Computed values

DFT-HSE06 gives a (110) slab of La-Zn-Al compound La3Zn2Al (P4/mmm) (film thickness 7.8 Å) (remark: doubtful: it includes the strain energy of another functional's geometry) an E_surf of 0.84 J/m2.
DFT-r2SCAN gives Pb replacing Sn in Heusler MnPd2Sn (1/8 substitution) a N(E) within ~0.4 eV of EF of 0.389 states/eV per atom, a DOS spin polarization near EF of -12.20 %, a net spin magnetic moment per cell of 35.24 Bohr magnetons and a largest on-site spin moment of 4.316 Bohr magnetons.
r2SCAN+SOC predicts that a neutral Zr-on-Hf antisite defect in HfZrGe2As2 (P4mm) (24-atom supercell) has a N(E) within ~0.4 eV of EF of 0.308 states/eV per atom.
DFT-r2SCAN predicts that a (10-11) slab of Co-Ni-Cu compound Co2NiCu2 (R-3m) (film thickness 4.3 Å) has a N(E) within ~0.2 eV of EF of 0.627 states/eV per atom, a DOS spin polarization near EF of -49.77 % and a largest on-site spin moment of 2.045 Bohr magnetons.
r2SCAN+rVV10 predicts that a neutral Ga-on-In antisite defect (site 3 of 3) in indium gallium aluminum arsenide (In3Ga2Al3As8) (Cm) (48-atom host supercell, chemical potentials taken from the elemental phases) (remark: doubtful: it includes the strain energy of another functional's geometry) has a ΔEf of -0.24 eV.
vdW-DF3-opt1 predicts that zirconium molybdenum carbide (Zr2Mo2C3) (R3m) has a calculated Eg of 0.00 eV.
DFT-r2SCAN gives barium osmium bismuth oxide (Ba2OsBiO6) (R-3) (remark: not the ground state) a largest on-site spin moment of 1.629 Bohr magnetons.
DFT-HSE06 predicts that LiBaSr3Bi3O12 (R-3m) has a calculated Eg of 2.17 eV.
TASK predicts that Re replacing Ga in hexagonal InGaO3 (Re doping level: 25%) (remark: doubtful: the moment doesn't fit the electron count, so bands are partly filled on this k-mesh) has a calculated largest energy gap near the Fermi level of 0.434 eV and a calculated HOMO-LUMO gap of 0.000 eV. When undoped InGaO3 (β-Ga2O3 type, C2/m) is measured, the band gap is 3.3 eV (approximate).
DFT-PBEsol predicts that Si substituting for As in UAsSb (P4/nmm) (1 in 8) has an a of 4.082 angstrom, a c-axis lattice parameter of 8.164 angstrom, a mean dopant–neighbour distance over the 5 closest atoms of 2.891 angstrom and a ΔV_atom/V_atom of -0.483 %.
optPBE-vdW predicts that a (110) slab of Mn-Ni-Al compound MnNi2Al3 (P4/mmm) (film thickness 7.9 Å) has a net magnetization of 0.44 μB per atom.
HSE12s gives the Pd-In compound Pd3In (Pm-3m) a N(E) within ~0.4 eV of EF of 0.471 states/eV per atom.
DFT-r2SCAN gives a neutral missing Sn atom (5-fold site) in Ba-Ag-In-Sn compound Ba2Ag4InSn3 (P-4m2) (30-atom supercell) an average outward displacement of the defect's nearest neighbors of -0.106 angstrom and a greatest distance moved by any host atom of 0.247 angstrom.
PET-MAD-S 1.6 (machine-learned potential) gives the Ti-Zn-Al compound Ti5Zn2Al (I4/mmm) a frequency of the lowest Γ-point optical mode (negative values denote imaginary frequencies) of 140.1 cm⁻¹.
DFT-r2SCAN gives Ir replacing Zn (site 2 of 3) in zinc molybdenum oxide (Zn3Mo2O9) (P21/m) (1/6 substitution) a net spin magnetic moment per cell of 1 Bohr magnetons.
DFT-r2SCAN gives NdIr2Ge2 (P4/nmm) (remark: doubtful: the cell isn't fully relaxed) a N(E) within ~0.2 eV of EF of 1.150 states/eV per atom, a DOS spin polarization near EF of 55.04 % and a largest on-site spin moment of 3.323 Bohr magnetons.